Simulation summary

LiAgGa2Te4 (I-4) (+3.6% uniaxial strain along [110]) was studied in Hartree-Fock (remark: without LO-TO splitting), where its highest phonon wavenumber at q = 0 (without LO–TO splitting) equals 253 cm⁻¹. AlIn$_{2}$Se$_{2}$O$_{2}$ (C2/m, no. 12) was studied in DFT-PBEsol (remark: without LO-TO splitting), where its highest phonon wavenumber at q = 0 (without LO–TO splitting) equals 572 cm⁻¹. Within DFT-PBEsol, cesium hexabromotungstate(V) (R$\bar{3}$m, no. 166) (+3% biaxial strain in the (0001) plane) (remark: without LO-TO splitting) is found to have a highest phonon wavenumber at q = 0 (without LO–TO splitting) of 227 cm⁻¹. Within PET-OMAD-S (machine-learned potential), YIn$_{6}$GaN$_{8}$ (yttrium indium gallium nitride) (P3m1, no. 156) (remark: without LO-TO splitting) is found to have a highest phonon wavenumber at q = 0 (without LO–TO splitting) of 620 cm⁻¹. Within DFT-r2SCAN, MgScIrGe (F-43m) (remark: without LO-TO splitting) is found to have a highest phonon wavenumber at q = 0 (without LO–TO splitting) of 324 cm⁻¹. Bi$_{2}$Si$_{2}$O$_{7}$ (C2/m, no. 12) was studied in DFT-PBEsol (remark: without LO-TO splitting), where its highest phonon wavenumber at q = 0 (without LO–TO splitting) equals 1030 cm⁻¹. YRu$_{2}$Zn$_{2}$C (yttrium ruthenium zinc carbide) (P4/mmm, no. 123) was studied in DFT-PBEsol (remark: without LO-TO splitting), where its highest phonon wavenumber at q = 0 (without LO–TO splitting) equals 534 cm⁻¹. Within DFT-PBEsol, Au$_{2}$Al$_{2}$SSe$_{3}$ (C2, no. 5) (remark: without LO-TO splitting) is found to have a highest phonon wavenumber at q = 0 (without LO–TO splitting) of 379 cm⁻¹.